## MoTi3S4Se4 in P3m1, No. 156
SCAN+rVV10 results
density of states within about 0.4 eV of the Fermi energy: 0.367 states/eV per atom

## Ti6O in P-31c, +2% biaxial strain in the (0001) plane
DFT (PBEsol) results
density of states within about 0.4 eV of the Fermi energy: 0.887 states/eV per atom
E_strained − E_unstrained: 9.417 meV/atom
average in-plane stress (tensile positive): 5.065 GPa

## Co6Fe3Al2In intermetallic in Immm, No. 71, uniaxial [100] strain of -2.25%, laterally clamped
HSE06 hybrid DFT results
density of states within about 0.4 eV of the Fermi energy: 0.302 states/eV per atom
spin polarization around the Fermi energy: -19.56 %
maximum spin magnetic moment on a single atom: 3.195 μB

## ZnS2C2Se6F6 in R-3, No. 148, pressurized to 6 GPa
rev-vdW-DF2 results
density of states within about 0.4 eV of the Fermi energy: 0.180 states/eV per atom

## niobium tantalum carbide (NbTa3C2) in C2/m, No. 12
DFT (PBEsol) results
density of states within about 0.4 eV of the Fermi energy: 0.326 states/eV per atom

## indium sulfide (In3S4) in Fd-3m, No. 227
DFT-LDA results
density of states within about 0.4 eV of the Fermi energy: 0.317 states/eV per atom

## Co3Pd8 intermetallic in C2/m, No. 12
DFT (PBEsol) results
density of states within about 0.4 eV of the Fermi energy: 1.215 states/eV per atom
spin polarization around the Fermi energy: -55.32 %
maximum spin magnetic moment on a single atom: 2.116 μB

## InAl5P3Sb3 in P3m1, -0.8% biaxial strain in the (0001) plane
DFT (PBEsol) results
density of states within about 0.4 eV of the Fermi energy: 0.101 states/eV per atom
E_strained − E_unstrained: 1.237 meV/atom
average in-plane stress (tensile positive): -1.001 GPa